Computed values

According to rVV10, a nanosheet of TiOCl (Pmmn) (2L) has a vacuum work function of 5.30 eV. At the vdW-DF-cx level, a nanosheet of Al2CuS4 (R3m) (2L) (remark: doubtful) shows a vacuum work function of 6.92 eV. According to DFT-PBEsol, a (110) thin film of InCu2La (thickness ~7 Å, Au replacing the outermost In atoms) has a vacuum work function of 3.11 eV. According to DFT (LDA), a (100) thin film of ZnPtZr4 (~11 Å slab cut parallel to {001} of the tetragonal parent structure, with Ta occupying the outermost Zr sites) has a vacuum work function of 3.94 eV. At the DFT-PBEsol level, a (010) thin film of TiGe2 (thickness ~11 Å, Si replacing the outermost Ge atoms) shows a vacuum work function of 4.66 eV. At the DFT-PBEsol level, C40 TaSi2 (0001) (P6_222) (film thickness 6.6 Å) shows a vacuum work function of 4.28 eV. Experimentally, TaSi2 (P6222) has a work function of 4.71 eV (298 K). At the PBE+D3(BJ) level, a nanosheet of WPI (P6_3mc) (2L) (remark: doubtful) shows a vacuum work function of 3.05 eV. According to DFT-PBEsol, VTi2CN2 (11-20) (P3m1) (film thickness 7.4 Å) has a vacuum work function of 3.53 eV.